With rev-vdW-DF2, we obtain for Mo(N(CH3)2)4 adsorbed on Mo(110) precovered with 9.1 O per nm² (surface cell area 1.75 nm²) a net Bader charge of the adsorbate of -0.07 e, a work function change upon adsorption, ΔΦ of -1.55 eV and an upper end of the adsorbate's harmonic vibrational spectrum of 3102 cm⁻¹.
Calculations on GaEt3 adsorbed on dried amorphous SiO2, with strained, exposed Si and 1.4 free OH per nm² (coverage 0.69 × 10¹⁴ cm⁻², molecular state) with r²SCAN+rVV10 (remark: one small patch, and a learned potential made the glass; the surface is metastable, as it has a lower form; at best metastable, as a reacted form is lower in r2SCAN+rVV10) yield a net Bader charge of the adsorbate of 0.01 e and an adsorption-induced change in vacuum level, ΔE_vac of 0.05 eV.
Calculations on OH adsorbed on Si(111), with one CH3 on each top Si atom (coverage 0.87 per nm², intact) with r²SCAN+rVV10 (remark: a bond of the surface opens; some Bader basins are ill defined) yield a net Bader charge of the adsorbate of -0.86 e.
With rev-vdW-DF2, we obtain for NBN adsorbed on the Ru(0001) surface a net Bader charge of the adsorbate of -1.25 e, a work function change upon adsorption at one adsorbate per 1.02 nm² of -0.04 eV and an upper end of the adsorbate's harmonic vibrational spectrum of 1242 cm⁻¹.
Calculations on atomic H adsorbed on Rh(111) precovered with 4.0 I per nm² (1.01 nm² cell) with rev-vdW-DF2 yield a net Bader charge of the adsorbate of -0.13 e, a work function change upon adsorption, ΔΦ of 0.01 eV and an upper end of the adsorbate's harmonic vibrational spectrum of 1157 cm⁻¹.
With r²SCAN+rVV10, we obtain for AlEt3 adsorbed on amorphous Al2O3 with 7.2 F per nm² (coverage 0.90 per nm², intact) (remark: partly dissociated, with a bond stretched by over 18%; one small patch, and a learned potential made the glass; the surface is metastable, as it has a lower form; a bond of the surface opens) a net Bader charge of the adsorbate of 0.14 e and an adsorption-induced change in vacuum level, ΔE_vac of -0.83 eV.
Calculations on SiH4 coadsorbed with a pre-existing Cp adlayer (1.9 per nm²) on Ni/Si-terminated NiSi(111) (surface cell area 1.54 nm²) with rev-vdW-DF2 yield a net Bader charge of the adsorbate of -0.03 e, a work function change upon adsorption, ΔΦ of 0.17 eV and an upper end of the adsorbate's harmonic vibrational spectrum of 2176 cm⁻¹.
With r²SCAN+rVV10, we obtain for CF4/hydroxylated bixbyite Y2O3(111), bridging OH density 3.1 nm⁻² (coverage 0.52 × 10¹⁴ cm⁻², molecular state) a net Bader charge of the adsorbate of -0.04 e and an adsorption-induced change in vacuum level, ΔE_vac of -0.11 eV.